At the r2SCAN+rVV10 level, GaNbF6 [R-3, no. 148] shows a theoretical min. direct gap of 3.79 eV.
According to r2SCAN+D4, BiAl2Te2 [P-3m1, no. 164] has a volume per atom of 33.2 Å^3/atom.
At the r²SCAN level, Rb2ZnGeO4 [Cmc21, no. 36] shows a calculated density of 4.43 g/cm^3, an energy above the convex hull of competing phases of 8 meV per atom and an atomization energy per atom of 4.12 eV per atom.
According to r2SCAN+rVV10, NaCdBi [Pnma] has a calculated density of 6.78 g/cm^3, an energy above the convex hull of competing phases of 14 meV per atom, an atomization energy per atom of 1.99 eV per atom and a total density of states (TDOS) at EF of 0.03 per eV per atom.